{"formula": "monoclinic NaPuO(AsO4)", "sg": "C2/c", "xc": "r2SCAN+U", "nearest neighbours (As–O) [Å]": 1.69, "nearest neighbours (Pu–O) [Å]": 2.10, "nearest neighbours (Na–O) [Å]": 2.31}
{"formula": "Cu3GeTe4", "sg": "I-42m", "xc": "r2SCAN+rVV10", "nearest neighbours (Cu–Te) [Å]": 2.53, "nearest neighbours (Ge–Te) [Å]": 2.63}
{"formula": "tetragonal CaAu4Al8Si", "sg": "P4mm", "xc": "r²SCAN", "nearest neighbours (Au–Si) [Å]": 2.46, "nearest neighbours (Au–Al) [Å]": 2.57, "nearest neighbours (Ca–Si) [Å]": 3.22}
{"formula": "Dy2Ni3Si5", "sg": "Ibam", "xc": "r²SCAN", "nearest neighbours (Ni–Si) [Å]": 2.27, "nearest neighbours (Dy–Si) [Å]": 2.85}